DFT results

1. amorphous Si<sub>3</sub>N<sub>4</sub> surface terminated with 4.3 NH<sub>2</sub> and 4.3 NH groups per nm², band of the N-H stretch of weakly hydrogen-bonded NH bonded to two Si (one mode per cell) at the reacting site after the step N-H* + Hf(NMe2)4 → N-Hf(NMe2)3* + HNMe2, computational cell 1.2 nm² in area: r2SCAN+rVV10 (remark: not checked against measurements; one small patch, and a learned potential made the glass; the product may have lower forms) surface-normal component of the infrared intensity per cell 16 km/mol